We ran HSE06 (relaxed in HSE06) on F interstitial in amorphous In-Ga-Zn-O (In:Ga:Zn = 1:1:4) (site occupied as fluoride at defect charge -1, F shared by two Zn cations 1.93 and 2.15 Å away, electron chemical potential at the CBM, ½F2 reference state) (remark: a learned potential made the glass; not checked against measurements; one site in one model) and found that its formation energy (charge -1) is -3.09 eV.

When GeCl4 adsorbed on silicon (100) surface, 2×1 dimer reconstruction, with one chlorine atom on each dimer atom (1.18 nm² periodic slab, gas held at 10 Pa) is calculated with transition-state theory on HSE06-D3(BJ)//r²SCAN+rVV10 (remark: not checked against measurements), the log10 of the equilibrium fractional coverage by the intact molecule, ignoring reactions (250 °C) is -9.1.

When an isolated pair of neutral Al and Nb atoms (lowest electronic state found, classical scattering by the repulsive part of the potential, Nb striking Al at rest, by laboratory energy) is calculated with scalar-relativistic r²SCAN (remark: not checked against measurements), the nuclear stopping cross section (at 444 eV) is 585 eV Å², the nuclear stopping cross section (at 1333 eV) is 1010 eV Å², the nuclear stopping cross section (at 4443 eV) is 1620 eV Å² and the nuclear stopping cross section (at 13330 eV) is 2300 eV Å².

When the reaction N-H* + MoO2Br2 → N-MoO2Br* + HBr on a-Si3N4 slab terminated by NH2 (4.3 nm⁻²) and NH (4.3 nm⁻²) (lateral cell area: 1.16 nm²) is calculated with HSE06-D3(BJ)//r²SCAN+rVV10 (remark: not checked against measurements; its edge-sharing tetrahedra may be unusually reactive; one patch of a glass that a learned potential made; the adsorbed by-product has given its proton to another atom; the slab has a lower form), the reaction energy (from the separated reactants to the adsorbed products) is -1.82 eV and the desorption energy of the gaseous product is 1.48 eV.